DFT results

Compound  Space group  Functional  Remark  Magnetic moment per atom [μB/atom]
SnF2  P-3m1  DFT (r2SCAN)  -  0.00
LiHfS2  P-3m1  r2SCAN+rVV10  -  0.00
NiCuAl2Si2  P-4m2  DFT (r2SCAN)  -  0.00
NiAlSi  P4/nmm  DFT (r2SCAN)  -  0.00
Pt5PbSi  P4/mmm  DFT (r2SCAN)  -  0.00
Cs2MoS4  Pnma  r2SCAN+rVV10  -  0.00
Na2ZnGeS4  I-4  r2SCAN+rVV10  -  0.00
LaCoGeSi2  I4mm  DFT (r2SCAN)  -  0.00
Hf4Sn3B4  P-6m2  DFT (r2SCAN)  -  0.00
InSeBr  C2/m  r2SCAN+rVV10  -  0.00
RbKO  R-3m  r2SCAN+rVV10  -  0.00
BiF5  I4/m  hybrid DFT (HSE06)  -  0.00
LiTbMnN2  P3m1  DFT (r2SCAN)  4f moments left out  0.00
ThS2  P-62m  DFT (r2SCAN)  -  0.00
SrAlSiH  P3m1  r2SCAN+rVV10  -  0.00
CoAl3Te  P4/nmm  r2SCAN+rVV10  -  0.00
CaGe2As2  R-3m  DFT (r2SCAN)  -  0.00
Hg3SbS4Cl  P6_3mc  DFT (r2SCAN)  -  0.00
HoTaB4  P6/mmm  DFT (r2SCAN)  4f moments left out  0.00
Ni2SiS3  Imm2  DFT (PBEsol)  -  0.00
C2H5O2N  P32  vdW-DF2  -  0.00
RbVMoO6  Cc  DFT (r2SCAN)  -  0.00
ZrNBr  I-4m2  r2SCAN+rVV10  -  0.00
BaAc2O4  I-42d  DFT (r2SCAN)  -  0.00